Computed values

Q: What does BEEF-vdW give for LaTeSe2O [P4/nmm]?
A: The average DOS within approximately ±0.2 eV of the Fermi level is 0.157 states/eV per atom.

Task: estimate the GGA-PBEsol result for a (001) slab of Ba₂NiO₄ [No. 139] (19.3 Å film).
Answer: average DOS within approximately ±0.2 eV of the Fermi level 0.995 states/eV per atom

Task: estimate the N12 result for SrCaCu₂P₂ [No. 164].
Answer: average DOS within approximately ±0.2 eV of the Fermi level 0.116 states/eV per atom

Q: What does GGA-PBEsol give for the (001) surface of CaAuAl2 [Cmcm] (7.0 Å film) (remark: doubtful)?
A: The average DOS within approximately ±0.2 eV of the Fermi level is 0.661 states/eV per atom.

Q: What does HISS give for a (001) slab of FeCo₂ [No. 12] (11.9 Å film)?
A: The average DOS within approximately ±0.2 eV of the Fermi level is 0.202 states/eV per atom, the DOS spin polarization near E_F is 0.52 % and the largest local spin magnetic moment μ_spin is 3.263 μ_B.

Task: estimate the r2SCAN meta-GGA result for TiTa2NbC4 [P4mm].
Answer: average DOS within approximately ±0.2 eV of the Fermi level 0.327 states/eV per atom

Task: estimate the vdW-DF2 result for a (111) slab of Pd₆BBi₂ [No. 225] (14.5 Å film) (remark: doubtful).
Answer: average DOS within approximately ±0.2 eV of the Fermi level 0.516 states/eV per atom

Q: What does HSE06 hybrid DFT give for a (110) slab of NbRhAl₂ [No. 123] (4.1 Å film)?
A: The average DOS within approximately ±0.2 eV of the Fermi level is 0.337 states/eV per atom.

Q: What does r2SCAN meta-GGA give for the (101) surface of BaSr2In3 [P4/mmm] (7.7 Å film)?
A: The average DOS within approximately ±0.2 eV of the Fermi level is 0.562 states/eV per atom.

Q: What does MS-PBEl give for a (110) slab of LaYAgCu [No. 216] (7.6 Å film)?
A: The average DOS within approximately ±0.2 eV of the Fermi level is 1.008 states/eV per atom.

Q: What does r2SCAN meta-GGA give for a (100) slab of YTi₂Ga₂ [No. 139] (8.0 Å film)?
A: The average DOS within approximately ±0.2 eV of the Fermi level is 0.733 states/eV per atom, the DOS spin polarization near E_F is 24.43 % and the largest local spin magnetic moment μ_spin is 1.337 μ_B.

Q: What does LDA+SOC give for the (001) surface of UWC2 [Pnma] (11.0 Å film)?
A: The average DOS within approximately ±0.2 eV of the Fermi level is 1.349 states/eV per atom.

Q: What does r²SCAN+SOC give for a (110) slab of NbV₂Mo [No. 123] (6.5 Å film)?
A: The average DOS within approximately ±0.2 eV of the Fermi level is 1.328 states/eV per atom.

Q: What does r²SCAN+SOC give for a (001) slab of La₂Au [No. 62] (18.8 Å film)?
A: The average DOS within approximately ±0.2 eV of the Fermi level is 0.998 states/eV per atom.

Task: estimate the r2SCAN meta-GGA result for a (10-10) slab of V₂Mo₃Cr₄ [No. 164] (14.5 Å film).
Answer: average DOS within approximately ±0.2 eV of the Fermi level 0.639 states/eV per atom

Task: estimate the GAM result for TaPd₃ [No. 194].
Answer: average DOS within approximately ±0.2 eV of the Fermi level 0.521 states/eV per atom